crystal; system; theory; remark; result
amorphous SiO2 with 4.1 OH per nm²; "reaction O-H* + O-Ga(OH)2* → (O)2Ga(OH)* + H2O (condensation; following O-H* + GaMe3 → O-GaMe2* + CH4 and then O-GaMe2* + H2O → O-GaMe(OH)* + CH4 and then O-GaMe(OH)* + H2O → O-Ga(OH)2* + CH4; the grafted Ga is bonded to one O and one OH of the surface), 1.45 nm² cell"; RPBE//r²SCAN+rVV10; "not checked against measurements; one patch of a glass that a learned potential made"; "activation energy E_a 0.48 eV; reverse energy barrier from the product state before desorption 0.67 eV; largest energy rise from any state to any later state along the reaction coordinate, including product desorption 0.78 eV"
Si(111) with a monolayer of H (one on each outermost Si atom); etch step (*Si)GeF3 → *SiF + GeF2(g) (GeF2 leaving), computational cell spanning 1.15 nm² in the surface plane; HSE06-D3(BJ)//r²SCAN+rVV10; r2SCAN+rVV10 missed its lab check on barriers; reaction barrier height 1.29 eV
OH/NH-terminated β-Si3N4(0001) (6.0 OH/nm², 6.0 NH/nm²); etch step (*N)2(*NH)SiF + HF(g) → (*N)(*NH)SiF2 + *NH (HF breaking the Si-N back bond (to *N)), computational cell spanning 1.50 nm² in the surface plane; RPBE//r²SCAN+rVV10; "r2SCAN+rVV10 missed its lab check on barriers; a higher saddle may lie on the way; the saddle may be that of another motion; the surface is metastable, as it has a lower form"; ΔE‡ relative to the adsorbed reactants 1.45 eV
clean (111) surface of bixbyite In2O3; ligand transfer O* + MoF6 → O-MoF5* + F*, which hands F to a top In atom (originally bonded to 5 O), simulation cell with a 1.78 nm² cross-section parallel to the surface; HSE06-D3(BJ)//r²SCAN+rVV10; "not checked against measurements; a higher saddle may lie on the way; the ligand ends on another atom"; "intrinsic barrier from the adsorbed state 0.19 eV; transition-state energy relative to the separated reactants -1.65 eV; reverse activation energy 0.45 eV; maximum energy climb along the reaction path, from any state to a later one 0.19 eV"